With HSE06, we obtain for ZrBr₂Cl₂ (P2/c) a theoretical least direct gap of 4.21 eV and a theoretical band gap with spin-orbit coupling of 4.00 eV.